Computed values

- monoclinic HfO<sub>2</sub>, H<sub>O</sub> defect, defect of charge +1 on a 3-coordinated O site, orientation average, excluding phonon scattering by free carriers: PBEsol (partly with r2SCAN force constants) + T-matrix and Boltzmann transport (remark: the same calculation in r2SCAN missed its lab check on dopants that give free carriers; the defect's scattering is probably a little low; the host's anharmonic force constants fit less well than usual) concentration of defects at which the phonon thermal conductivity at 300 K falls by 10% 1.4e+20 per cm³
- electron-attachment-induced PH<sub>3</sub> loss from gas-phase GaH<sub>3</sub>(PH<sub>3</sub>) giving GaH<sub>3</sub>⁻: B2GP-PLYP-D3(BJ)//ωB97X-D3(BJ) (remark: not checked against measurements) thermochemical onset at 0 K 0.30 eV
- a-InGaZnO (In:Ga:Zn = 1:4:1), O atom (bonded to 2 Ga and 1 Zn at 1.81 to 2.00 Å), pristine structure from quench run 2: HSE06 on r2SCAN geometries (remark: such values missed their lab check; a learned potential made the glass) electric quadrupole coupling constant C_Q of the O-17 nucleus 4.88 MHz
- the reaction Ir(MeCp)(chd)* + O* → Ir(MeCp)* + cyclo[CH(O)CHCH2CH2CHCH]* on Ir(111), chd: 1,3-cyclohexadiene: r2SCAN+rVV10//rev-vdW-DF2 (remark: the same calculation in rev-vdW-DF2 missed its lab check; the path may rise further; only an estimate, as no saddle converged) activation barrier from reactants adsorbed at infinite separation 1.14 eV
- dissociative electron ionisation of an isolated SiHBr<sub>3</sub> molecule into SiHBr<sub>2</sub>⁺, atomic bromine and 2 outgoing electrons: CCSD(T)//ωB97X-D3(BJ) (remark: not checked against measurements) thermochemical onset at 0 K 11.47 eV
- adsorbed cyclo[CH(SiCl<sub>3</sub>)CHCHCHCH] on the Si-terminated IrSi(011) surface (axes b < a < c): detailed balance with unit sticking on optB88-vdW//rev-vdW-DF2 (remark: the same calculation in rev-vdW-DF2 missed its lab check on binding energies) log10 k<sub>des</sub> (s⁻¹) at 200 °C 1.7, log10 k<sub>des</sub> (s⁻¹) at 300 °C 4.8, log10 k<sub>des</sub> (s⁻¹) at 400 °C 6.9
- Ru(0001) (clean surface), reaction WCl5 → WCl3* + Cl* + Cl* (in which further bonds part too), lateral cell area: 1.01 nm²: rev-vdW-DF2//r2SCAN+rVV10 (remark: not checked against measurements; other bonds change too) final-state energy with products adsorbed, relative to reactants at infinite separation -5.42 eV
- gas-phase reaction e + TiHF<sub>3</sub> → TiHF<sub>2</sub> + F⁺ + 2e: CCSD(T)//ωB97X-D3(BJ) (remark: not checked against measurements) thermochemical onset at 0 K 23.35 eV
- bare cubic TaN(100), distorted, F atom (bonded to Ta of the surface; F-surface Ta 1.88 Å) of reacted hexafluorobutadiene (split into C4F2 (on N and Ta) and 4 × F (on Ta)), coverage 0.65 per nm²: PBEsol ΔSCF on r2SCAN+rVV10 geometries (remark: not checked against measurements; the thin slab distorts; the surface is metastable, as it has a lower form; the slab is probably too thin, so it may be 0.4 eV off; other products may be lower) F 1s binding energy plus the adsorbate-free surface's work function, minus the 1s binding energy of F bonded to C in gaseous C<sub>4</sub>F<sub>6</sub> at 1.31 Å from its heavy neighbor -6.64 eV
- dissociation of adsorbed SiCl<sub>3</sub>F into SiCl<sub>2</sub>F* and Cl* on Si-terminated C54 TiSi<sub>2</sub>(111): harmonic transition-state theory on RPBE//rev-vdW-DF2 (remark: the reactant is unbound in this method, so this means little) log10 of the rate constant of the forward reaction in s⁻¹ at 200 °C 2.8, log10 of the rate constant of the forward reaction in s⁻¹ at 300 °C 4.4, log10 of the rate constant of the forward reaction in s⁻¹ at 400 °C 5.6
- (0001) surface of β-Si<sub>3</sub>N<sub>4</sub> with 6.0 OH and 6.0 NH groups per square nanometre, reaction O-H* + HfCp2Me2 → O-Hf(C5H5)2Me* + CH4 (HfCp2Me2 = bis(cyclopentadienyl)dimethylhafnium), 1.50 nm² supercell, gas pressure 10 Pa: transition-state theory on rev-vdW-DF2//r2SCAN+rVV10 (remark: this method missed its lab check on sticking probabilities; the slab has a lower form) log10 of the site-normalized net reaction rate in s⁻¹ at 150 °C, with competing channels neglected 0.7, log10 of the site-normalized net reaction rate in s⁻¹ at 250 °C, with competing channels neglected 0.2, log10 of the site-normalized net reaction rate in s⁻¹ at 350 °C, with competing channels neglected -0.1, log10 of the site-normalized net reaction rate in s⁻¹ at 450 °C, with competing channels neglected -0.3
- a-TiO<sub>2</sub> with an OH site density of 4.1 sites/nm², reaction C5H13O2Si* + H2 → C5H14O2Si + H* at a full inhibitor layer of trimethoxy(propyl)silane (bound by Si(nPr)(OMe)3 + H* → SiC5H13O2* + CH4O; 2.0 per nm²), 1.46 nm² supercell, gas pressure 10 Pa: transition-state theory on r2SCAN+rVV10 (remark: this method missed its lab check on layers' densities and losses; one patch of a glass that a learned potential made; the loss may only thin the layer) log10 of the site-normalized net reaction rate in s⁻¹ at 150 °C, with competing channels neglected -23.7, log10 of the site-normalized net reaction rate in s⁻¹ at 250 °C, with competing channels neglected -18.7, log10 of the site-normalized net reaction rate in s⁻¹ at 350 °C, with competing channels neglected -15.2, log10 of the site-normalized net reaction rate in s⁻¹ at 450 °C, with competing channels neglected -12.8
- Co on Mo's site in free-standing monolayer 2H-MoTe2: HSE06 (remark: a hybrid suits the metal reservoir poorly; not checked against measurements) ΔH<sub>f</sub>(q = 0) vs hcp Co and bcc Mo 2.20 eV
- HF-induced Si–Si bond scission in the silicon model cluster Si(SiH<sub>3</sub>)F<sub>2</sub>–SiH<sub>3</sub> in the aqueous phase, 6 additional explicit water molecules, 1 M etchant, associative mechanism: ωB97M-V/C-PCM//B3LYP-D4 (remark: this method missed its lab check; B3LYP-D4 and ωB97M-V disagree, so the saddle may be misplaced) maximum Gibbs energy rise from the reactants or any minimum to a later transition state at 25 °C 88.0 kJ/mol, common logarithm of the transition-state theory (TST) rate per bond per second in 1 molar etchant at 25 °C -2.6
- InGaZnO<sub>4</sub> (amorphous, quench rate = 270 K/ps), Zn atom (bonded to 4 O; 3.28 Å from the defect) at an O vacancy (charge +2; the missing O was bonded to 1 In, 1 Ga and 1 Zn; nearest metals In at 2.6 Å, Zn at 2.7 Å, Zn at 2.8 Å, Ga at 2.9 Å and In at 3.1 Å): LAK on r2SCAN geometries (remark: such values missed their lab check; a learned potential made the glass; includes a lasting rearrangement of the glass) ⁶⁷Zn C_Q 33.6 MHz
- a-InGaZnO (In:Ga:Zn = 5:1:6), Zn atom (bonded to 4 O; 2.33 Å from the defect) at interstitial H (charge -1; as a hydroxyl; nearest metals Zn at 2.3 Å, In at 2.6 Å, In at 2.8 Å, Zn at 2.9 Å and In at 2.9 Å): HSE06 on r2SCAN geometries (remark: such values missed their lab check; a learned potential made the glass; it may ionize in a larger cell; metals trap two of the electrons, and in HSE06 such forms are almost never as stable as charge +1) ⁶⁷Zn C_Q -17.3 MHz
- a-InGaZnO (In:Ga:Zn = 2:1:1), O atom (bonded to 3 In and 1 Zn; 2.82 Å from the defect) at an O vacancy holding two H (charge 0; as two H on metals; the missing O was bonded to 1 In, 1 Ga and 2 Zn; nearest metals In at 1.9 Å, Ga at 2.0 Å, Zn at 2.1 Å, Zn at 2.2 Å and Zn at 3.6 Å): HSE06 on r2SCAN geometries (remark: such values missed their lab check; a learned potential made the glass) electric quadrupole coupling constant C_Q of the O-17 nucleus -2.13 MHz
- surface reaction CF<sub>3</sub>_ads → CF<sub>2</sub>_ads + F_ads on single-crystal Cu(111): rev-vdW-DF2 (remark: not checked against measurements) reaction energy at infinite separation of the adsorbed species 0.24 eV
- gas-phase dissociative electron attachment e⁻ + ZnMe(NHMe) → Zn(NHMe) + CH3⁻: r2SCAN-D4//ωB97X-D3(BJ) (remark: not checked against measurements) thermochemical onset at 0 K 3.14 eV
- InPtY [P-62m], after r2SCAN structural relaxation: r²SCAN specific Sharvin conductance, (0001) plane 0.613 ×10¹⁵ S/m², specific Sharvin conductance, (10-10) plane 0.371 ×10¹⁵ S/m², specific Sharvin conductance, (11-20) plane 0.377 ×10¹⁵ S/m², specific Sharvin conductance, (10-11) plane 0.604 ×10¹⁵ S/m²
- the reaction RuCl* → Ru* + Cl* on Ru/Si-terminated CsCl-type RuSi(110): harmonic transition-state theory on rev-vdW-DF2 (remark: this method missed its lab check on barriers) log10 of the rate constant of the forward reaction in s⁻¹ at 200 °C 3.4, log10 of the rate constant of the forward reaction in s⁻¹ at 300 °C 5.0, log10 of the rate constant of the forward reaction in s⁻¹ at 400 °C 6.1, log10 k<sub>b</sub> (s⁻¹ per site, unit coverages) at 300 °C 12.0
- orthorhombic Pbcn Hf<sub>0.5</sub>Zr<sub>0.5</sub>O<sub>2</sub>, coherent with the (001) plane of the polar phase at -2% biaxial strain, in its own most stable orientation, one SQS supercell (Hf<sub>16</sub>Zr<sub>16</sub>O<sub>64</sub>): PBEsol (remark: not checked against measurements) minimum pseudocubic lattice parameter 4.934 Å, second-longest pseudocubic lattice parameter 5.137 Å, length of the longest pseudocubic cell edge 5.727 Å
- N on O's site in amorphous In-Ga-Zn oxide (In:Ga:Zn = 4:2:3), at an O site originally bonded to Zn at 2.08 Å, In at 2.11 Å, In at 2.18 Å, In at 2.21 Å: DD-PBE0 (remark: a learned potential made the glass; not checked against measurements, and a related check on crystals missed; one site in one model) (+/-) thermodynamic transition level below the conduction band edge 1.12 eV, (+/-) thermodynamic transition level above the valence band edge 1.82 eV
- gaseous YEtCl2, name: dichloro(ethyl)yttrium: ωB97X-D3(BJ) net atomic charge of yttrium in the Hirshfeld scheme 0.80 e, ethyl group Hirshfeld charge q(Et) -0.15 e, Hirshfeld charge on each Cl atom -0.32 e
- aqueous cleavage of the Sn-O bond of Sn(CH3)(OH)2-OSn(OH)2CH3 (a cluster model of a tin-oxo resist) by oxalic acid, 3 additional explicit waters, etchant concentration 1 mol/L, via initial coordination of the entering group to the metal: PBE0-D3(BJ)/SMD//B3LYP-D4 (remark: this method missed its lab check; includes the metal's uptake of water; the metal may hold too few waters; forms with a further bridge, which can be much lower, were left out) Gibbs free energy of the fourth transition state (Sn-O bond cleavage) relative to the separated reactants at 25 °C -30.0 kJ/mol, G(product complex) − G(separated reactants) at 25 °C -48.7 kJ/mol
- aqueous [WO2(C4H4O6)(OH)]⁻, distorted octahedral, singlet, ligand bound by 1 alcohol O and 2 carboxyl O, protonated at alcohol O and carboxyl O; ligand, in any protonation state: L-tartrate: B3LYP-D4/C-PCM with no outer waters harmonic wavenumber of the highest-frequency mode 3786 1/cm
- gas-phase dissociative ionization e⁻ + Ga(CH2SiMe3)Cl2 → Ga(CH2SiMe3)Cl⁺ + Cl + 2 e⁻: PBE0-D3(BJ)//ωB97X-D3(BJ) (remark: not checked against measurements) thermochemical onset at 0 K 10.89 eV
- alpha-Al2O3 [R-3c], Se on O's site, net spin 1 μB at charge +3 and 0 μB at charge +2, in a metastable form at charge +3: HISS (remark: one charge is never the lowest (negative U); such values missed their lab check) lattice relaxation energy in charge state +3, starting from the relaxed structure of charge state +2 1.41 eV, dimensionless Huang–Rhys coupling constant S for the defect relaxing in charge state +3 from its charge +2 geometry 31, accepting-mode phonon energy ħΩ for charge state +3, along the +3/+2 configuration coordinate 38 meV, lattice relaxation energy in charge state +2, starting from the relaxed structure of charge state +3 1.72 eV, dimensionless Huang–Rhys coupling constant S for the defect relaxing in charge state +2 from its charge +3 geometry 36, accepting-mode phonon energy ħΩ for charge state +2, along the +3/+2 configuration coordinate 41 meV
- the reaction SiH3* → SiH2* + H* on Mo(111): rev-vdW-DF2 (remark: not checked against measurements) reaction energy at infinite separation of the adsorbed species -0.22 eV
- In substituting for one Ru atom at a depth of 4.3 Å in Al-terminated RuAl(100): rev-vdW-DF2 Δz of In from the topmost clean-surface atoms (positive outward) -4.26 Å, off-site displacement of In 0.04 Å, In–Al nearest-neighbour distance 2.77 Å, In–Ru nearest-neighbour distance 2.91 Å, Bader net atomic charge Q(In) -0.32 e, maximum atomic displacement d<sub>max</sub> in the host 0.22 Å
- Si(NHSiH<sub>3</sub>)<sub>3</sub>-NH<sub>2</sub> + NH<sub>4</sub>⁺/HF<sub>2</sub>⁻ reaction in water (Si–N cleavage, silicon nitride cluster model), 3 additional explicit water molecules, 1 M preassociated etchant, associative pathway: LC-ωPBE-D3(BJ)/SMD//B3LYP-D4 (remark: this method missed its lab check; ωB97M-V's Si-N barriers are far below those from measured etch rates) maximum Gibbs energy rise from the reactants or any minimum to a later transition state at 25 °C 40.6 kJ/mol, log10 of the pseudo-first-order Eyring rate constant per bond in s⁻¹ at 25 °C and 1 mol/L preassociated etchant 5.7
- thermal ALD of Al3Ti on Al-terminated Al3Ti(110) from TiCpCl3, then Al(CH3)3, doses: 10 Pa for 2 s then 100 Pa for 10 s, with 5 s purges: a mean-field microkinetic model on r2SCAN+rVV10//rev-vdW-DF2 (worse than guessing on published processes) (remark: this model missed its lab check; the model has no sink for the precursor's carbon, so any that stays limits growth; saturation is unsure, as dense layers rebuild the surface; no growth of Al3Ti, with solid C favoured; that may be false, as this functional puts deposition too far uphill; the co-reactant alone keeps depositing its own metal; not yet steady) net Al growth per cycle at 300 °C 0.79 atoms/nm², net Ti growth per cycle at 300 °C 0.00 atoms/nm²